Calculations on the reaction MgBr2* → Mg vacancy + MgBr2(g) at a top Mg atom (originally bonded to 5 F) on MgF2(110) slab (1.58 nm² cell) with RPBE//r2SCAN+rVV10 (remark: not checked against measurements; a state may be metastable) yield a desorption energy (E_des) of the etch product of 1.95 eV.